{"formula": "SiO2 (amorphous, Si-CH3 coverage 4.1 nm⁻²)", "case": "N atom (in a molecule with no bond to the surface; bonded to 2 C and Zr; one of 4 alike) of intact adsorbed Zr(NEtMe)4, surface concentration Γ = 0.69 nm⁻²", "xc": "PBEsol ΔSCF on r²SCAN+rVV10 geometries", "remark": "not checked against measurements; one small patch, and a learned potential made the glass", "core-level N 1s binding-energy shift (relative to N bonded to 2 C and Zr in gaseous Zr(NEtMe)4) [eV]": -0.92}